the SrBiAs (0 0 1) surface (Cmcm) (6.5 Å thick) was studied in r2SCAN, where its work function equals 3.77 eV.

The (100) surface of NiCu2Al (I4/mmm) (3.5 Å film) was studied in AM05, where its work function equals 4.21 eV.

Within r2SCAN, the (10-10) surface of Sc3PtGa2Al3 (P-62m) (11.5 Å film) is found to have a work function of 3.74 eV.

Within HISS, the ordered Ta₀.₅Nb₂.₅W (1 0 0) surface (I4/mmm) (4.6 Å thick) is found to have a work function of 4.65 eV.

An atomically thin sheet of LuHCl (R3̄m) (1 ML) was studied in rVV10, where its work function equals 3.34 eV.

Within r2SCAN, a (110) film of Zr3Fe2Cu (about 9 Å thick, with Zn for the outermost Cu) is found to have a work function of 4.15 eV.

The (100) surface of Y5CS5 (C2/m) (11.5 Å film) was studied in HISS, where its work function equals 3.00 eV.

the NbMoO₄ (1 0 0) surface (I4̄m2) (7.9 Å thick) was studied in PBEsol, where its work function equals 3.85 eV.

the RhAl₃ (0001) surface (P6₃/mmc) (15.5 Å thick) was studied in rev-vdW-DF2, where its work function equals 4.02 eV.

Within PBEsol, the Ba₃MnSb₂O₆ (101̄0) surface (P3̄m1) (5.0 Å thick) is found to have a work function of 3.49 eV.

Within r²SCAN+SOC, the Ba₄AuAg₂ (0 1 0) surface (C2/m) (12.0 Å thick) is found to have a work function of 2.45 eV.

the VNiGa (112̄0) surface (P6₃/mmc) (6.2 Å thick) was studied in PBEsol, where its work function equals 5.05 eV.

the HfAu₂Al (101̄0) surface (P6₃/mmc) (11.4 Å thick) was studied in WC, where its work function equals 4.18 eV.

the SrAuP (1 0 0) surface (I4̄m2) (6.4 Å thick) was studied in r²SCAN+SOC, where its work function equals 3.48 eV.

the TiPt (1 1 0) surface (P4/mmm) (9.8 Å thick) was studied in r2SCAN, where its work function equals 4.30 eV.

A (112̄0) thin film of TiMoC (slab thickness of about 8 Å) was studied in r2SCAN, where its work function equals 3.33 eV.